First-principles data

CaAu4As2 [R-3m] by PET-MAD-S 1.6 (machine-learned potential) -> elastic constant C44 8.51 GPa, Poisson's ratio (Hill average) 0.426, longitudinal speed of sound in a polycrystal 2.824 km/s, transverse speed of sound in a polycrystal 1.013 km/s, elastic Debye temperature 126.1 K
AgCu$_{2}$Cl$_{4}$ [P$\bar{4}$2m, no. 111] by GFN1-xTB (tight binding) -> elastic constant C44 5.41 GPa, Poisson's ratio (Hill average) 0.378, longitudinal speed of sound in a polycrystal 2.815 km/s, transverse speed of sound in a polycrystal 1.246 km/s, elastic Debye temperature 141.2 K